Calculated properties

- perovskite-phase BaZrO3 with Nb occupying 1 of the Zr sites and N occupying 1 of the O sites in 8 formula units, lowest-energy configuration found, zero stress, space group P4, pseudocubic axes a ≤ b ≤ c, single-domain response at 0 K and constant strain: DFT (LDA) (remark: the same calculation in r2SCAN+rVV10 missed its lab check) mean static permittivity 56.4, static permittivity along a 61.9, static permittivity along b 61.9, static permittivity along c 45.4
- tetragonal (P42/nmc) HfO2 with Si on 6.25% of the cation sites and Ti on 6.25% of the cation sites, stress-free, one quasi-random Hf28Si2Ti2O64 cell: DFT-HSE06 (remark: the same calculation in r2SCAN+rVV10 missed its lab check; the tetragonal cell is distorted, and is tetragonal only on average; the cell is held, and may deform if free) mean static permittivity (at fixed strain) 38.5, lowest principal static permittivity (at fixed strain) 18.3, middle principal static permittivity (at fixed strain) 46.2, highest principal static permittivity (at fixed strain) 50.8